MgMnO2 (space group P21/m, no. 11) by HSE06 => calculated band gap 3.7 eV
TiOSCl6 (space group P-1) by HSE06 => calculated band gap 3.6 eV
K2AgAuO4 (space group Amm2) by r2SCAN => calculated band gap 1.0 eV
Cs2RbYCl6 (space group Pmmn, no. 59) by r2SCAN+rVV10 => calculated band gap 5.6 eV
Rb3ThPu2Te6 (space group C2/m, no. 12) by r2SCAN+rVV10 => calculated band gap 0.0 eV
Sc3Pd7Si4 (space group C2/m, no. 12) by r2SCAN => calculated band gap 0.0 eV
BaSr3Sb2O (space group I4mm) by HSE06 => calculated band gap 1.3 eV
MnTaVO6 (space group P-31c) by r2SCAN+U => calculated band gap 1.3 eV
MgZn2Br6·6H2O (space group Immm, no. 71) by HSE06 => calculated band gap 5.1 eV
Ni5Pd (space group Cmmm, no. 65) by HSE06 => calculated band gap 0.0 eV
SrMn7O12 (space group Im-3) by HSE06 => calculated band gap 0.0 eV
Ba3AsS (space group P21/m) by HSE06 => calculated band gap 0.0 eV
Ca2CrO4 (space group Pna21) by HSE06 => calculated band gap 3.6 eV
BaAsS2 (space group C2, no. 5) by HSE06 => calculated band gap 2.1 eV
Fe15O16 (space group C2/m, no. 12) by HSE06 => calculated band gap 2.0 eV
Rb2K4Co2O5 (space group P42/mnm, no. 136) by HSE06 => calculated band gap 2.9 eV
C23H40N2O5 (space group P1) by r2SCAN+rVV10 => calculated band gap 3.8 eV
MgZr(PO4)2·4H2O (space group P-1, no. 2) by HSE06 => calculated band gap 6.3 eV
KTcF6 (space group Fm-3m, no. 225) by HSE06 => calculated band gap 2.1 eV
Ni4CoPdSe8 (space group F-43m, no. 216) by r2SCAN => calculated band gap 0.0 eV
RaOsF6 (space group R-3m) by HSE06 => calculated band gap 2.2 eV
Na2LiGdI6 (space group C2, no. 5) by r2SCAN+rVV10 => calculated band gap 2.6 eV
PbHoCuSe3 (space group Pnma, no. 62) by HSE06 (remark: 4f levels left out) => calculated band gap 2.0 eV
C4H11N2O6P (space group P21) by r2SCAN+rVV10 => calculated band gap 5.3 eV